Formula, Space group, System, Functional, Remark, Result
trigonal ordered In0.5Al0.5N, "P3m1, trigonal", "neutral V_In defect (site 1 of 3), cell size N_atoms = 36", DFT-LDA, "doubtful: the moment doesn't fit the electron count, so bands are partly filled on this k-mesh", theoretical E_LUMO − E_HOMO 0.000 eV
HfPdSi, Pnma, -, DFT (PBE), -, theoretical E_LUMO − E_HOMO 0.000 eV
omeiite (OsAs2), "Pnnm, orthorhombic", "Mn_Os defect, +0.5% biaxial strain in the (010) plane, 1/8 doping", DFT (r2SCAN), -, theoretical E_LUMO − E_HOMO 0.000 eV
monoclinic ordered Sn0.0625Ge0.0625Si0.875, "Cm, monoclinic", "neutral V_Si defect (site 5 of 10), cell size N_atoms = 32", DFT-LDA, -, theoretical E_LUMO − E_HOMO 0.000 eV
tetragonal zinc silicate, "I-42d, tetragonal", "neutral V_Si defect, cell size N_atoms = 28", HSE06@PBE, -, theoretical E_LUMO − E_HOMO 1.986 eV; cell spin magnetic moment 4 Bohr magnetons; maximum atom-resolved spin moment 0.479 Bohr magnetons
trigonal In3P2As, "P3m1, trigonal", "Ge_P defect (site 1 of 2), dopant: Ge, 25%", r2SCANh, -, theoretical E_LUMO − E_HOMO 0.000 eV
In2Al2PAs3, R3m, "neutral P vacancy, 32-atom cell", DFT-LDA, -, theoretical E_LUMO − E_HOMO 0.000 eV
rhombohedral barium manganate(V), "R-3m, rhombohedral", "neutral V_Ba defect (6-fold site), cell size N_atoms = 26", DFT (PBEsol), -, theoretical E_LUMO − E_HOMO 0.000 eV
hexagonal Ni3Zn2O8, "P63mc, hexagonal", "neutral V_Zn defect (4-fold site), cell size N_atoms = 26", DFT (PBE), -, theoretical E_LUMO − E_HOMO 0.000 eV
trigonal ordered CuCl0.75Br0.25, "P3m1, trigonal", "Mg_Cu defect (site 2 of 4), dopant: Mg, 6.25%", GFN1-xTB (tight binding), -, theoretical E_LUMO − E_HOMO 0.000 eV
open-framework Si (Si24), Cmcm, "neutral Si vacancy (site 2 of 3), 36-atom cell", DFT (PBE), -, theoretical E_LUMO − E_HOMO 0.000 eV
CuAu-type In0.5Ga0.5As, -, "neutral Ga_As defect, 32-atom supercell at +1.5% (001) epitaxial strain", PBE+D3(BJ), -, theoretical E_LUMO − E_HOMO 0.000 eV